First-principles data

Sr3PbS4 (space group Pm-3m) / LDA (VWN) / electron effective mass: 0.18 electron masses
Ni2 Sr1 Zn3 (space group P6/mmm, hexagonal) / PET-OMat-S (machine-learned potential) / lowest optical phonon at the zone centre (negative if imaginary): 94.64 cm⁻¹
F6 Ga1 Li1 Tl2 (space group P-3m1, trigonal) / PET-MAD-S 1.6 (machine-learned potential) / formation energy: -2.61 eV per atom
Hf1 O6 Sn2 (space group Cm, monoclinic) / DFT-r2SCAN / formation energy: -2.42 eV per atom